Simulation summary

## Cu5Al2Si (space group I4/mmm)
r2SCAN meta-GGA results
nearest neighbours (Cu–Cu): 2.53 Å
nearest neighbours (Cu–Si): 2.53 Å
nearest neighbours (Cu–Al): 2.57 Å

## Tl2BiScTe4 (space group P2/m)
r2SCAN+rVV10 results
nearest neighbours (Sc–Te): 2.97 Å
nearest neighbours (Bi–Te): 3.12 Å
nearest neighbours (Tl–Te): 3.34 Å